Calculated properties

- Ga3VO7 in R3m: r2SCAN bulk modulus B 153 GPa